Calculated properties

| Compound | Space group | Case | Functional | Surface energy γ [J m-2] |
|---|---|---|---|---|
| Fe4Ni5Al10 | I4/m, #87 | (130) surface plane, ISPIN = 1 | PBEsol | 2.26 |
| KAlSe2 | I4/mcm, #140 | (301) surface plane | r2SCAN | 0.32 |
| SrCaF4 | P4/mmm | (201) surface | r2SCAN | 0.56 |
| BiAsO4 | P21/m | (100) surface | r²SCAN+D4 | 0.53 |